Calculated properties

- As-doped layered hexagonal Al0.67Sc0.33N, held flat, with As on 8.33% of anion sites, stress-free, one quasi-random Al32Sc16N44As4 cell: HSE06 on r2SCAN+rVV10 geometries (remark: not checked against measurements) valence band edge relative to the wurtzite VBM, with levels aligned at the anions 0.83 eV, conduction band minimum relative to that of the wurtzite phase, anion-aligned -0.07 eV
- (111) facet of In2O3 in the bixbyite structure, hydroxylated to 3.4 bridging OH per nm², Cl atom (in Cl5Si2; bonded to Si; accepting an H bond from O) of the adsorbed product of the step O-H* + Si2Cl6 → O-Si(SiCl3)Cl2* + HCl (SiCl3 = trichlorosilyl), coverage 0.56 per nm²: r2SCAN ΔSCF on r2SCAN+rVV10 geometries (remark: not checked against measurements; the product may have lower forms) ΔBE(Cl 2p3/2) vs. Cl bonded to Si in Si2Cl6(g) -3.83 eV, initial-state contribution to the Cl 2p3/2 core-level shift relative to Cl bonded to Si in gas-phase Si2Cl6 -2.53 eV, core-hole screening part of the Cl 2p3/2 CLS relative to Cl bonded to Si in an isolated Si2Cl6 molecule -1.30 eV
- wurtzite ZnO (space group P63mc), N on O's site next to S on O's site, charge +2, spin 1/2, about C1 symmetry, nucleus: S with 1 N at 1.67 Å and 3 Zn at 2.33 to 2.38 Å, part of the defect, 1.67 Å from the atom with the most spin: HSE06 ³³S quadrupolar coupling constant CQ 31.2 MHz, ηQ 0.85, Voronoi spin population of the atom 0.339 electrons, spin-up minus spin-down s occupation in the atom's PAW sphere 0.006 electrons, p-projected spin magnetization within the atom's PAW sphere 0.203 electrons, d-projected spin magnetization within the atom's PAW sphere 0.008 electrons
- BiSbTe3 (space group P2/m), phosphorus interstitial (P_i), an ordered alloy, with the pure elements as reservoirs: rev-vdW-DF2 with HSE06 band edges (remark: an unsure finite-size correction; a lower state may be missing; not checked against measurements) formation energy (EF = Eg/2) 1.82 eV, q minimizing the formation energy E_f(q) at EF = Eg/2 above the VBM -1 e
- NiF2(110), reaction Ni(NMe2)2* → Ni vacancy + Ni(NMe2)2(g) at a top Ni atom (originally bonded to 5 F), 1.20 nm² cell: RPBE//r2SCAN+rVV10 (remark: not checked against measurements; its electronic state is in doubt) desorption energy of the etching product 0.09 eV
- the aqueous cleavage of the Ta-O bond of TaO(OH)2-OTaO(OH)2 (a cluster model of Ta2O5) by OH⁻, 6 further explicit waters, etchant at 1 mol/L, hydrolysis: r2SCAN-D4/SMD//B3LYP-D4 (remark: this method missed its lab check; the change with temperature is unreliable; the metal has fewer neighbors than in many solids, so may react far more easily than its film; the metal may hold too few waters; ωB97M-V's barriers on metals are below measured ones; forms with a further bridge, which can be much lower, were left out) common logarithm of the transition-state theory (TST) rate per bond per second in 1 molar etchant at 80 °C 4.0
- orthorhombic Hf0.5Zr0.5O2 between TiN(111) electrodes with 5.6 more O per nm², N atom (bonded to 3 Ti at 2.07 to 2.24 Å and 2 Hf at 2.09 to 2.23 Å; 0.0 Å from the defect's centre; 1.5 Å outside the electrode's outer plane that the polarization points towards) at an O vacancy (1.5 Å outside the electrode's outer plane that the polarization points towards) in a stack: LAK ΔSCF on r2SCAN geometries (remark: atoms' shifts narrowly missed their lab check; one small model of the interface; the oxide has a head-to-head domain wall; includes a wider rearrangement of the stack; atoms move off their sites) N 1s CEBE (zero at EF, scale calibrated to one measured line) 397.13 eV, N 1s BE shift vs. the mean BE inside the defect-free electrode 0.23 eV
- α-cristobalite SiO2(101) with a single-silanol density of 4.9 nm⁻², band of the Si-O stretch of O bonded to Ge and Si (mixed with the Ge-O stretch of O bonded to Ge and Si; one mode per cell) at the reacting site after the step Ge-O-H* + HfCl4 → Ge-O-HfCl3* + HCl (earlier: GeCl4 binds at O-H and loses Cl as HCl, then H2O replaces the grafted group's Cl with OH, releasing HCl (three times)), 1.6 nm² cell: PBEsol (remark: not checked against measurements; the product may have lower forms; rough, from few k-points) IIR per cell (in-plane, x + y) 82 km/mol
- second transition state in the aqueous cleavage of the Si-Si bond of SiH-Si at a corner of a ten-atom cage cut from silicon and capped with H, as on a (111) face (a cluster model of silicon) by water (helped by H3PO4), 3 further explicit waters, etchant at 1 mol/L, associative path; at this point: Si-Si breaks: ωB97M-V/SMD//B3LYP-D4 Wiberg bond index (WBI) for the Si-Si bond to the departing group 0.24, intrinsic atomic orbital (IAO) charge on the Si center 0.61 e, IAO partial charge of the leaving silicon atom -0.26 e
- an intermediate of the gas-phase ligand exchange Ti(CH3)CpCl2 + Al(CH3)3 → Ti(CH3)2CpCl + Al(CH3)2Cl, singlet, with both the old and the new bonds: ωB97X-D3(BJ) entropy change from the isolated reactants at 298 K and 1 bar -201.9 J/(mol K), sum of Hirshfeld atomic charges Σq over the fragment from reactant 1 0.09 e
- OH-terminated monoclinic HfO2(001) (7.6 bridging OH nm⁻²), band of the antisymmetric Hf-O stretch of OH bonded to two Hf (mixed with the symmetric Hf-O stretch of OH bonded to two Hf; bend of OH bonded to two Hf; 4 modes per cell), 1.1 nm² cell: HSE06-D3(BJ) (remark: such values missed their lab check in r2SCAN+rVV10; less sure, as it couples to atoms that were held) intensity-weighted harmonic frequency ΣI_iω_i/ΣI_i 524 cm^-1
- C2H5* dissociating to CH3CH* + H* on Al/Cu-terminated θ-CuAl2(101): harmonic transition-state theory on RPBE//rev-vdW-DF2 decadic logarithm of the forward rate coefficient in s⁻¹ at 200 °C -1.2, decadic logarithm of the forward rate coefficient in s⁻¹ at 300 °C 1.2, decadic logarithm of the forward rate coefficient in s⁻¹ at 400 °C 2.9, log10 of the backward rate constant in site⁻¹ s⁻¹ at 300 °C and unit coverages 6.8
- reaction Ir(hfac)(CO)2* + O* → Ir(CO)2* + CF3C(O)2CHC(CF3)O* on Ir(100), hfac: hexafluoroacetylacetonate: r2SCAN+rVV10//rev-vdW-DF2 (remark: the same calculation in rev-vdW-DF2 missed its lab check; only an estimate, as no saddle converged) ETS − EIS, with the reactants adsorbed separately as the initial state 1.54 eV
- a-Ga-Zn-O (cation ratio Ga:Zn = 2:1), H atom (of a hydroxyl; nearest O at 0.980 and 1.97 Å; its O has Ga at 1.88 Å (which has 4 O), Zn at 2.02 Å (4 O)) at interstitial H (charge +1; as a hydroxyl; nearest metals Ga at 2.4 Å, Zn at 2.4 Å, Ga at 2.6 Å, Ga at 3.1 Å and Ga at 3.3 Å): LAK on r2SCAN geometries (remark: such values missed their lab check, which had only other elements; a learned potential made the glass) nuclear quadrupole coupling constant C_Q of ²H 0.249 MHz, asymmetry parameter η of the electric field gradient tensor 0.04
- beta-Ga2O3 (space group C2/m), zinc–lithium complex (Zn_Ga–Li_i), charge +1, spin 1/2, on the Ga site with 4 O at a mean 1.84 Å, about C1 symmetry, nucleus: Zn with 4 O at 1.85 to 2.02 Å and 1 Li at 2.27 Å, part of the defect, 1.92 Å from the atom with the most spin: DD-PBE0 on HSE06 geometries eQV_zz/h (⁶⁷Zn) -25.4 MHz, Voronoi spin population of the atom 0.002 electrons
- SiF adsorbate on a tetragonal WSi2(112) slab with Si termination and a pre-existing O adlayer of 12.1 atoms nm⁻², 1.24 nm² cell: optB88-vdW//rev-vdW-DF2 (remark: the same calculation in rev-vdW-DF2 missed its lab check on clean surfaces; the surface itself rearranges; the layer rearranges into a higher form than its reference, and a lower one may exist; an adsorbed state may be short-lived; may include a further rebuilding of the surface) E_form (ref. HF(g), SiH4(g), H2(g)) -0.56 eV, change in adsorbate binding energy from the clean surface (positive = weakened, negative = strengthened) 0.62 eV
- clean (10-10) surface of AlN, W atom (in C10H24N3W; bonded to 3 N, and to 3 N and Al of the surface) of reacted W(NtBu)2(NMe2)2 (split into C10H24N3W (on Al and N) and C2H6N (on Al)), coverage 0.59 per nm²: PBEsol ΔSCF on r2SCAN+rVV10 geometries (remark: its lab check passed, but had no case like this; its calibration, in a metal, may not carry over; other products may be lower; less sure, as electrons probably drifted into a level that the hole pulls down; less sure for a transition metal in a compound) BE(W 4f7/2) relative to E_vac of the surface prior to adsorption (single-line experimental calibration) 38.68 eV
- TiN(111), with a full layer of NH in the places of the next N, reaction N-H* + SiH2(NEt2)2 → N-SiH2(NEt2)* + HNEt2 (first ligand exchange), 0.93 nm² cell: RPBE//r2SCAN+rVV10 (remark: r2SCAN+rVV10 missed its lab check on barriers; a higher saddle may lie on the way; the path ends above the lowest product, and the step's own rise may be far lower) effective energy barrier including the desorption step (largest climb from any state to any later state) 2.20 eV
- Ge•(Si₂Ge) dangling bond near the relaxed Si0.5Ge0.5(001)/SiO2 boundary, 0.9 Å into the Si0.5Ge0.5 from interface 1, total charge +1, reaction: Ge-H → bare Ge + H in a nearby bond: r2SCAN (remark: one path at one site in one model; the products have a lower arrangement; the same calculation in HSE06 missed its lab check) E_final (ref. neutral passivated site + h⁺ at the Si0.5Ge0.5 VBM) 2.29 eV
- reaction Mo((CH3)3CN)2Cl2(g) + 2 Al(CH3)3(g) → Mo(s) + 2 Al(CH3)2Cl(g) + 2 CH3C(CH2)CH3(g) + 1/2 HCN(g) + 3/4 H2(g) + 3/4 N2(g) + 3/2 CH4(g): optB88-vdW//rev-vdW-DF2 (remark: this method missed its lab check, putting depositions too far uphill) electronic reaction energy ΔEr 0.48 eV, reaction free energy at 200 °C with each gas at 1 bar -2.94 eV, reaction free energy at 300 °C with each gas at 1 bar -3.57 eV, reaction free energy at 400 °C with each gas at 1 bar -4.20 eV
- CH2CCH2O* on Co(0001): RPBE//rev-vdW-DF2 (remark: the same calculation in rev-vdW-DF2 missed its lab check) E_form (ref. CH4(g), H2O(g), H2(g)) 4.86 eV
- wurtzite AlN with 16.7% Fe on the cation sublattice, stress-free, one quasi-random Al40Fe8N48 cell, uniform polarization reversal through the layered hexagonal structure: r2SCAN (remark: not checked against measurements; an electronic state is unsure) ferroelectric switching energy barrier 208.8 meV per formula unit, relative energy of the reversed state (initial state = 0, dopants not redistributed) -0.1 meV per formula unit, Ps along c (ΔP/2) 125.2 μC/cm²
- rutile TiO2 (space group P42/mnm), Os on Ti's site, net spin 1 μB at charge +3 and 2 μB at charge +2: r2SCAN (remark: depends on the cell's size; such barriers missed their lab check, and real ones can be far lower) Marcus activation energy for electron capture by the defect in charge state +3 0.27 eV
- a parallel bilayer of MgBr2 on HfSe2 midway between AbC AbC and AbC BcA stacking, sites lettered from the bottom, anions in capitals, strained to a common lattice: r2SCAN+rVV10 (remark: not checked against measurements) ΔE_stack vs. AbC AbC 15.64 meV per unit cell, d_int (distance between the layers' facing atomic planes) 3.366 angstrom, potential step ΔV (upper minus lower vacuum) 91.6 mV
- HfZrO4 (space group Pc), rhodium substituting for hafnium (Rh_Hf), polar orthorhombic phase, Hf and Zr in alternate (001) planes, charge +1, spin 1, about C1 symmetry, nucleus: O with 1 Rh at 2.04 Å, 2 Zr at 2.14 to 2.27 Å and 1 Hf at 2.40 Å, 2.04 Å from the atom with the most spin: DD-PBE0 on HSE06 geometries isotropic ¹⁷O HFCC -8.44 MHz, A_dip(¹⁷O) (A∥ = A_iso + 2A_dip) -7.12 MHz, ¹⁷O CQ -5.06 MHz, Voronoi spin population of the atom 0.079 electrons
- O vacancy with added OH near the interface of SiO2 on Si(001) (model 2), 0.8 Å into the Si from interface 1: r2SCAN (remark: one site in one model; a lower structure may be missing; not checked against measurements) passivation reaction energy (negative = exothermic) with H2 and O2 molecules as reservoirs, EF at mid-gap of Si -3.18 eV, reaction energy ΔE of defect + H2O → passivated defect + 1/2 H2 (Fermi level at Si midgap, negative when exothermic) -0.70 eV
- zinc blende ZnS (space group F-43m), nickel substituting for zinc (Ni_Zn): DD-RSH-CAM nearest-neighbor Ni-S distance (charge state 0) 2.34 angstrom, off-center displacement of Ni (charge state 0) 0.10 angstrom, nearest-neighbor Ni-S distance (charge state -1) 2.31 angstrom, off-center displacement of Ni (charge state -1) 0.05 angstrom
- a-Ga-Zn-O (cation ratio Ga:Zn = 1:1), O atom (bonded to 2 Ga and 1 Zn; 2.03 Å from the defect) at an O vacancy holding one H (charge +1; as H on metal; the missing O was bonded to 2 Ga and 1 Zn; nearest metals Ga at 1.8 Å, Ga at 1.9 Å, Zn at 2.6 Å, Zn at 2.9 Å and Ga at 3.3 Å): LAK on r2SCAN geometries (remark: such values missed their lab check; a learned potential made the glass) nuclear quadrupole coupling constant C_Q of ¹⁷O 4.75 MHz
- the second transition state in the aqueous oxidation of the Ge-Si bond of GeH2(OH)-SiH3 (a cluster model of SiGe) by H2SO5, 3 further explicit waters, etchant at 1 mol/L, its parts already together, multistep oxidation; at this point: Ge-O forms, Ge-Si breaks, O-O breaks and H transfer: ωB97M-V/SMD//B3LYP-D4 Ge–Si(leaving group) Wiberg bond index 0.70, intrinsic atomic orbital (IAO) charge on the Ge center 0.52 e, IAO partial charge of the leaving silicon atom 0.69 e, Wiberg bond index (WBI) for the incipient Ge–O bond 0.14
- gaseous Ni(CO)2(PH3), name: dicarbonyl(phosphine)nickel: binary-encounter-Bethe (BEB) theory on G0W0 levels//ωB97X-D3(BJ) (remark: not checked against measurements) electron-impact total ionization cross section (TICS) at 50 eV 13.7 Å², electron-impact total ionization cross section (TICS) at 70 eV 15.0 Å², electron-impact total ionization cross section (TICS) at 100 eV 15.3 Å², electron-impact total ionization cross section (TICS) at 200 eV 13.3 Å², electron-impact total ionization cross section (TICS) at 500 eV 8.60 Å², electron-impact total ionization cross section (TICS) at 1000 eV 5.46 Å²
- an extra F atom in amorphous Hf41Si11N48, mean over cells: r2SCAN on a learned potential's geometries (remark: a learned potential made the glass; too high, as those sites weren't relaxed in DFT) median ΔE of the other sites relative to the lowest-energy site 2.17 eV
- gas-phase dissociation Y(NH2)(NMe2)2 → Y(NH2)(NMe2) + NMe2: B2GP-PLYP-D3(BJ)//ωB97X-D3(BJ) (remark: not checked against measurements) dissociation energy at 0 K 3.61 eV